Within r2SCAN, Chevrel-phase YbMo<sub>6</sub>S<sub>8</sub> is found to have a calculated band gap E<sub>g</sub> of 0.0 eV. Mg<sub>3</sub>Si<sub>4</sub>O<sub>10</sub>(O<sub>2</sub>) (Cc) was studied in r2SCAN+rVV10, where its net magnetic moment μ equals 0.0 Bohr magnetons per atom.